the second intermediate in the aqueous cleavage of the Sc-N bond of Sc(OH)2(H2O)-NHSc(OH)2(H2O) (a cluster model of ScN) by HF2⁻, 3 further explicit waters, etchant at 1 mol/L, a path on which the metal first binds the new group; at this point: with the bond whole and a new group other than water on the metal by ωB97M-V/SMD//B3LYP-D4 -> Wiberg bond order (WBO) of the scandium–nitrogen bond to the leaving group 0.39, IAO charge on the central Sc atom 1.39 e, net atomic charge of the leaving N from IAO population analysis -1.04 e
reaction intermediate for Sc–N bond cleavage by F⁻ in Sc(OH)2(H2O)-NHSc(OH)2(H2O) (ScN cluster model) in aqueous solution, 3 further explicit waters, etchant at 1 mol/L, a path on which the metal first binds the new group; at this point: with the bond whole and a new group other than water on the metal by ωB97M-V/SMD//B3LYP-D4 -> Wiberg bond order (WBO) of the scandium–nitrogen bond to the leaving group 0.37, IAO charge on the central Sc atom 1.34 e, net atomic charge of the leaving N from IAO population analysis -1.04 e, WBI of the newly formed Sc–F bond 0.57